We ran optB88-vdW on orthorhombic CsBi$_{2}$F$_{7}$ (space group #65) (-0.75% uniaxial strain along [001]) and found that its calculated direct band gap is 3.806 eV.

When cubic ScRhCu$_{4}$ (space group #216) is calculated with HSE06, the calculated bandgap energy is 0.00 eV.